Simulation summary

| formula | space group | functional | result |
|---|---|---|---|
| CsRb(SH)(SeH) | #6 | r²SCAN+rVV10 | shear modulus 4 GPa; Young's modulus 11 GPa |
| VO2F·H2O | #7 | the RPA on parting layers (on PBEsol's orbitals, with r²SCAN+rVV10's spacing and relaxation) | exfoliation energy by the RPA 33.3 meV/Å² |